DFT results

Compound	Symmetry	System	Theory	Remark	Result
Ca adatom on free-standing 1L 1H-MoSe2 with one V_Mo point defect	-	where it lands	r2SCAN+rVV10	-	electrons lost by Ca according to Bader charge analysis 1.46 e; atomic moment of calcium by Hirshfeld analysis 0.01 μ_B; net magnetic moment (spin) 2 μ_B; distance of closest approach between Ca and Se atoms 2.67 Å
wurtzite gallium mononitride	-	Cd-P pair (CdGa–PN), charge 0, spin 1/2, about Cs symmetry, nucleus: Ga with 3 N at 1.92 to 1.93 Å and 1 P at 2.23 Å, 2.23 Å from the atom with the most spin	HSE06	the isotropic part lacks core polarization	isotropic hyperfine parameter a(⁶⁹Ga) -49.9 MHz; anisotropic part (A∥ − a_iso)/2 of the ⁶⁹Ga hyperfine interaction 1.97 MHz
m-zirconium(IV) oxide	-	C-Si pair (CO–SiZr), charge +1, spin 1/2, on the O site with 4 Zr at a mean 2.21 Å, about C1 symmetry, nucleus: Si with 3 O at 1.64 to 1.67 Å and 1 C at 1.86 Å, part of the defect, 1.86 Å from the atom with the most spin	DD-PBE0 on HSE06 geometries	this charge is never the stable one; the isotropic part lacks core polarization	²⁹Si isotropic hyperfine coupling constant 37.8 MHz; anisotropic ²⁹Si hyperfine constant b (A∥ = a + 2b) -3.39 MHz
ethyl-to-ethylene step CpRu(CO)2Et* → CpRu(CO)2(C2H4)* + H* on Ru(0001) with a precoverage of 5.0 C2H5 per square nanometre	-	1.59 nm² cell	r2SCAN+rVV10//rev-vdW-DF2	the same calculation in rev-vdW-DF2 missed its lab check on clean surfaces' barriers; the layer rearranges into a higher form than its reference, and a lower one may exist; the search may have missed a lower arrangement of the layer; any barrier to entering the layer is left out	E_a,app (from the gas-phase reactant) -0.48 eV
C_O accompanied by added H near the interface of an a-SiO2 layer on a-InGaZnO4 (model #2)	-	3.7 Å into the amorphous InGaZnO4 from interface 1	r²SCAN	one site in one model; a metastable level in HSE06; the glass itself may hold the carrier; includes a wider rearrangement of the stack; the same calculation in HSE06 missed its lab check	(+2/+1) charge transition level above the VBM of amorphous InGaZnO4 1.27 eV; (0/-1) charge transition level above the VBM of amorphous InGaZnO4 0.91 eV
tantalum(III) nitride (TaN)	P-6m2	free-standing (0001) nanofilm (thickness 0.72 nm), 5 atomic layers, both faces Ta-terminated, with 6.7 F atoms/nm² adsorbed in an ordered layer on the top face	r²SCAN	magnetic here, unlike the bulk, perhaps spuriously; not relaxed again in its lowest spin state	vertical distance of fluorine above the slab's uppermost atom 1.37 Å; minimum distance between adsorbed F and its nearest Ta neighbor 2.19 Å
zinc-blende ZnS(110) at 1 ML H2S (one per top Zn), a third of it split into SH and H	-	Si atom (in C5H16NSi, which has no bond to the surface; bonded to 3 C and N) of reacted SiMe3(NMe2) (turned into C5H16NSi (with H from the slab, with no bond to the surface)), coverage 0.82 per nm²	r2SCAN on r2SCAN+rVV10 geometries	the surface is metastable, as it has a lower form; other products may be lower	net Bader charge of the silicon atom in the ground state 2.83 e; Bader charge of Si with the core hole (hole charge included) 2.00 e; core-hole-induced increase in the adsorbate's Bader electron count (overestimates CT) 0.11
Ge(111), with one H on each top Ge atom	-	etch step (*Ge)Ge(OH)3 + HF(g) → *GeH + GeF(OH)3(g) (HF breaking the last Ge-Ge back bond; once the site has reacted with 2 H2O), 1.25 nm² cell	HSE06-D3(BJ)//r2SCAN+rVV10 with a ωB97M-V cluster correction	not checked against measurements; may include the relief of strain in an etched pit	relative energy of the separated products (separated reactants = 0) -0.33 eV; reaction energy before product desorption (relative to isolated reactants) -0.80 eV; desorption energy E_des of the volatile product 0.47 eV
zinc-blende gallium monoarsenide	-	B-vacancy pair (BGa–VAs), net spin 1 μB at charge 0 and 0 μB at charge -1, in a metastable form at charge 0	HISS	the same atoms are lower as another defect; a lower electronic state was found; the pair isn't bound at some charges; such values missed their lab check	vertical defect-to-conduction-band transition energy, initial charge -1 1.10 eV; vertical emission energy for radiative capture of a hole by the defect in charge state -1 0.61 eV
the reactant complex of the gas-phase protolysis Al(C2H5)3 + CH3SH → Al(C2H5)2(CH3S) + C2H6	-	singlet	ωB97X-D3(BJ)	-	distance between the Al and C atoms whose bond is broken in the reaction 1.98 Å; Mayer bond index of the Al-C bond that the reaction cleaves 1.01; distance between the H and S atoms whose bond is broken in the reaction 1.34 Å; Mayer bond index of the H-S bond that the reaction cleaves 0.94; Al-S internuclear distance for the bond formed in going from reactants to products 2.51 Å; Mayer bond index of the Al-S bond that the reaction creates 0.43
amorphous InGaZnO4 surface model (OH coverage = 6.9 nm⁻²)	-	band of the torsion of OH bonded to Ga (one mode per cell) at the reacting site before the step O-H* + SiH3(NiPr2) → O-SiH3* + HNiPr2, 1.2 nm² cell	PBEsol	not checked against measurements; one small patch, and a learned potential made the glass	infrared intensity per cell for polarization perpendicular to the surface 15 km/mol
clean (0001) surface of titanium	-	C atom (in C2H3O; bonded to 3 H and C) of reacted acetic acid (split into C2H3O (on Ti) and OH (on Ti)), coverage 0.84 per nm²	PBEsol ΔSCF on r2SCAN+rVV10 geometries	not checked against measurements; other products may be lower	C 1s binding energy shift with respect to C bound to 3 H and another C in gaseous AcOH (adsorbate-free surface's work function added) -2.04 eV